At the SCAN level, the ordered MgS0.5Se0.5(0 1 0) surface (space group Pmmn, No. 59) (5.3 Å film) (remark: doubtful: it includes the strain energy of another functional's geometry) shows a γ_surf of 0.4 J/m2.
According to r2SCAN meta-GGA, intermetallic La3Pt4Ga4 (space group Immm, No. 71) has a theoretical band-gap energy of 0.0 eV.
According to rVV10, an isolated sheet of ordered GaSe0.5S0.5 (space group Cm, No. 8) (1 layer) (remark: doubtful) has a valence band maximum below the vacuum level of 6.0 eV.
At the r2SCAN+rVV10 level, NaO2Cl (space group C2/c, No. 15) shows a theoretical smallest direct gap of 2.868 eV.
At the PBEsol+SOC level, the lithium iron titanium oxide LiFeTi2O6 (space group R3, No. 146) (remark: not the ground state) shows a net spin moment of 0.5 μB/atom.
At the vdW-DF-C09 level, the ordered Cd0.5Zn0.5S(1 0 0) surface (space group Pmn21, No. 31) (5.9 Å film) shows a valence band maximum below the vacuum level of 6.2 eV.
According to DFT (PBEsol), the (0 1 0) surface of cobalt nickel boride CoNiB (space group Fdd2, No. 43) (4.6 Å film) has a γ_surf of 2.6 J/m2.
According to r2SCAN meta-GGA, Li5Tl2 (space group R-3m) has a D(E) averaged from about 0.4 eV below to about 0.4 eV above EF of 0.331 states/eV per atom.